DFT results

When Rb2K(CO3)F [C2] is calculated with diffusion Monte Carlo on cohesion (with LDA's fixed nodes), the DMC cohesive energy is 4.57 eV atom⁻¹.
We ran diffusion Monte Carlo on cohesion (with LDA's fixed nodes) on the rubidium barium iodide RbBaI3 [R-3, rhombohedral] and found that its DMC cohesive energy is 3.34 eV atom⁻¹.
When Mg4SiS6 [Cc] is calculated with diffusion Monte Carlo on cohesion (with LDA's fixed nodes), the DMC cohesive energy is 4.04 eV atom⁻¹.
When Ba3As14 [P21/c] is calculated with diffusion Monte Carlo on cohesion (with LDA's fixed nodes), the DMC cohesive energy is 3.23 eV atom⁻¹.
When Ba4OF6 [P-42m] is calculated with diffusion Monte Carlo on cohesion (with LDA's fixed nodes), the DMC cohesive energy is 5.26 eV atom⁻¹.
We ran diffusion Monte Carlo on cohesion (with LDA's fixed nodes) on Ba3Sc2O5Cl2 [I4/mmm, tetragonal] and found that its DMC cohesive energy is 5.86 eV atom⁻¹.
We ran diffusion Monte Carlo on cohesion (with LDA's fixed nodes) on NaH5P2O6 [Cc, monoclinic] and found that its DMC cohesive energy is 4.16 eV atom⁻¹.
When CaMg3Si4O12 [C2, monoclinic] is calculated with diffusion Monte Carlo on cohesion (with LDA's fixed nodes), the DMC cohesive energy is 6.128 eV atom⁻¹.
When Ba3Sb2O [Pbam, orthorhombic] is calculated with diffusion Monte Carlo on cohesion (with LDA's fixed nodes), the DMC cohesive energy is 4.01 eV atom⁻¹.
When Ba2SiSe4 [P2_1/m, monoclinic] is calculated with diffusion Monte Carlo on cohesion (with LDA's fixed nodes), the DMC cohesive energy is 4.41 eV atom⁻¹.
We ran diffusion Monte Carlo on cohesion (with LDA's fixed nodes) on Li4Ca(BO3)2 [Pnnm, orthorhombic] and found that its DMC cohesive energy is 5.53 eV atom⁻¹.
We ran diffusion Monte Carlo on cohesion (with LDA's fixed nodes) on Li3BN2 [P42/mnm] and found that its DMC cohesive energy is 4.40 eV atom⁻¹.